| Formula | Symmetry | System | Functional | Remark | Result |
|---|---|---|---|---|---|
| cubic CoSi | #198 | freestanding 1.75-nm-thick (100)-oriented thin film, thickness: 32 atomic layers, termination on both faces: Co/Si cut 0.87 Å above the next Co/Si layer, temperature: 300 K, current direction: more conductive in-plane <100>, projection: atomic spheres | r2SCAN meta-GGA | magnetic here, unlike the bulk, perhaps spuriously; functionals differ widely on its moments | ballistic conductance projected onto layer 19 from the top (Si), normalised to the total 0.2 %; ballistic conductance projected onto layer 20 from the top (Co), normalised to the total 3.1 %; ballistic conductance projected onto layer 21 from the top (Co), normalised to the total 5.3 %; ballistic conductance projected onto layer 22 from the top (Si), normalised to the total 0.3 %; ballistic conductance projected onto layer 23 from the top (Si), normalised to the total 0.4 %; ballistic conductance projected onto layer 24 from the top (Co), normalised to the total 7.1 % |
| Ga-doped Si (Fd-3m, 3.12 at.% substitutional Ga, 1.5×10²¹ cm⁻³) | - | neutral dopants in a periodic supercell, undoped r2SCAN lattice parameters, without SOC | r2SCAN meta-GGA | the same calculation in HSE06 missed its lab check | computed ΔE_g on doping (host-like band edges) -0.100 eV |
| gaseous Co(CO)(NO) | - | name: carbonyl(nitrosyl)cobalt | ωB97M-V//ωB97X-D3(BJ) | spin-contaminated | Co(3d) character of the attached electron's orbital at the anion's equilibrium geometry 35 %; C(2p) character of the attached electron's orbital at the anion's equilibrium geometry 23 %; O(2p) character of the attached electron's orbital at the anion's equilibrium geometry 19 %; N(2p) character of the attached electron's orbital at the anion's equilibrium geometry 17 %; proportion of the additional electron's orbital in the relaxed negative ion not described by the free atoms' occupied shells 5 %; √⟨r²⟩ of the excess-electron orbital at the anion's equilibrium structure 1.9 Å |
| low-density a-InGaZnO₄ (ρ = 5.24 g/cm³) | - | O atom (bonded to 3 In; 3.49 Å from the defect) at an O vacancy (charge +2; the missing O was bonded to 3 In and 1 Zn; nearest metals In at 2.4 Å, In at 2.6 Å, Zn at 2.8 Å, In at 3.2 Å and Zn at 3.3 Å) | HSE06 on r²SCAN geometries | such values missed their lab check; a learned potential made the glass; includes a lasting rearrangement of the glass | ¹⁷O NMR quadrupolar coupling parameter C_Q 6.28 MHz |
| α-cristobalite SiO2(101) with 4.9 F per nm² | - | etch step (*O)SiF3 + HF(g) + HF(g) → *OH + HF(g) + SiF4(g) (HF breaking the last Si-O back bond, with a second HF as the proton's relay; once the site has reacted with 2 HF), 1.63 nm² cell | r²SCAN+rVV10 | - | lower limit for the imaginary reaction-coordinate frequency of the activated complex 737 cm⁻¹ |
| oxygen vacancy near the a-HfO₂/a-InGaZnO₄ interface | - | at a depth of 4.1 Å in amorphous InGaZnO₄ from interface 2, with 1 Ga and 3 In nearest neighbors | HSE06 hybrid DFT | one site in one model; one charge is only metastable; the glass itself may hold the carrier; the defect moves or rebonds away from this site; a nearby site is lower; a lower state of another sort isn't counted; a lower structure may be missing; this method missed its lab check | +2/0 CTL referenced to the VBM of amorphous HfO₂ 2.44 eV; E_c − E(+2/0), amorphous HfO₂ 3.11 eV |
| wz-ZnO with a cation-site Ca concentration of 25% | - | (0001) film, biaxial strain ε = -1%, one quasi-random cation arrangement in a Zn₃₆Ca₁₂O₄₈ cell | DFT-LDA | not checked against measurements | square of the thickness-mode electromechanical coupling factor k_t 15.7 % |
| clean Cu(111) surface | - | reaction hexyne → C6H9* + H* (by C-H scission; hexyne = 3-hexyne), cell footprint 0.88 nm², gas pressure set to 10 Pa | transition-state theory on r²SCAN+rVV10 | this method missed its lab check on sticking probabilities | Arrhenius activation energy for reaction from the adsorbed state (250 °C) 1.05 eV; log10 of the forward prefactor in s⁻¹ at 250 °C, with the adsorbed state as the initial state 13.7; log10 of the rate constant from the adsorbed state in s⁻¹ at 250 °C 3.6; log10 of the rate constant of the reverse reaction in s⁻¹ at 250 °C 7.1; log10 of the fraction of impinging molecules that react at 250 °C 0.0 |